Crystal & Case & Method & Result \\
\hline
transition state of the gas-phase protolysis WH2Cp2 + N2H4 → WH(NH2NH)Cp2 + H2 & on the S = 0 spin surface & ωB97X-D3(BJ) & r_W–H (breaking bond) 2.45 Å; order of the breaking tungsten-hydrogen bond from Mayer analysis 0.67; r_H–N (breaking bond) 1.08 Å; order of the breaking hydrogen-nitrogen bond from Mayer analysis 0.73; r(W–N) for the bond being formed 2.21 Å; Mayer bond order (MBO) of the W–N bond being formed 0.52 \\
gaseous WH4⁻ & quartet, anion of: tungsten tetrahydride & ωB97X-D3(BJ) & W(center)–H(ligand) distance 1.783 Å; minimum bond angle θ(H–W–H) 86 °; largest hydrogen–tungsten–hydrogen bond angle 123 ° \\
gaseous WHF3⁺ & doublet, cation of: trifluorohydridotungsten & ωB97X-D3(BJ) & R_W–H 1.666 Å; shortest center-to-ligand W-F distance 1.783 Å; center-to-ligand d_max(W–F) 1.804 Å; minimum bond angle θ(F–W–F) 109 °; largest fluorine–tungsten–fluorine bond angle 134 °; smallest fluorine–tungsten–hydrogen angle 98 ° \\
gas-phase abstraction WH2Cp2 + CH3 → WHCp2 + CH4 & - & ωB97X-D3(BJ) & length of the reacting W–H bond in the first reactant 1.70 Å; Mayer bond order of the reacting W-H bond in the first reactant 0.90; Hirshfeld charge of W in the first reactant 0.17 e \\
gaseous WHCl3⁺ & doublet, cation of: trichlorohydridotungsten & ωB97X-D3(BJ) & R_W–H 1.664 Å; shortest center-to-ligand W-Cl distance 2.162 Å; center-to-ligand d_max(W–Cl) 2.179 Å; minimum bond angle θ(Cl–W–Cl) 112 °; largest chlorine–tungsten–chlorine bond angle 128 °; smallest chlorine–tungsten–hydrogen angle 99 ° \\
gaseous WHCl2⁺ & triplet, cation of: dichlorohydridotungsten & ωB97X-D3(BJ) & R_W–H 1.680 Å; W(center)–Cl(ligand) distance 2.163 Å; angle subtended at W by two Cl atoms 140 °; angle Cl-W-H 110 ° \\